Compound; Space group; System; Functional; Remark; Net spin moment of the cell [μB]; Largest spin moment on one atom [μB]
CdBeSi2P4; I-4, tetragonal; V_Be⁰ defect, 32-atom supercell; WC; doubtful: the moment doesn't fit the electron count, so bands are partly filled on this k-mesh; 0.876; 0.059
Al2YLaO6; R32, rhombohedral; V_Y⁰ defect, 40-atom supercell; GGA-PBE; -; 2.998; 0.267